Simulation summary

At the r²SCAN molecular dynamics level, a struck Si lattice atom in SiC (carborundum) in P6₃mc (4H phase, one MD run in a 192-atom cell at 0 K, primary knock-on atom at one of the nonequivalent lattice sites with 4 carbon neighbours, launched with 42.8 eV roughly 3° from [0001̄] and 68° from head-on with a bonded atom, its line of flight missing the carbon atom 3.1 Å ahead by 0.2 Å) shows a distance of the primary knock-on atom (PKA) from its initial position at 3.28 fs of 0.56 Å, a distance of the primary knock-on atom (PKA) from its initial position at 5.27 fs of 0.88 Å, a distance of the primary knock-on atom (PKA) from its initial position at 7.32 fs of 1.21 Å, a distance of the primary knock-on atom (PKA) from its initial position at 10.88 fs of 1.73 Å, a distance of the primary knock-on atom (PKA) from its initial position at 16.62 fs of 2.17 Å and a distance of the primary knock-on atom (PKA) from its initial position at 24.49 fs of 2.31 Å.